ordered HfS0.75SeTe0.25 [Pm], neutral S vacancy (V_S) (site 2 of 3), supercell of 24 atoms / TM (remark: doubtful: the moment doesn't fit the electron count, so bands are partly filled on this k-mesh) / net spin moment of the cell 1.472 μB / largest spin moment on one atom 0.226 μB
GaAlBN3 [Cc], neutral Al vacancy, 36-atom cell, from the pure elements / r2SCAN+rVV10 / formation energy 8.21 eV
MgCd2STe2 [Cm], (010)-oriented surface, 6.6-Å-thick slab / r2SCAN+D3(BJ)-ATM / ionization energy 5.86 eV
Mn2FeSi [I4/mmm], As at the Si position (As_Si), substitution level 1/8 / DFT (PBEsol) (remark: doubtful) / substitution energy 1.04 eV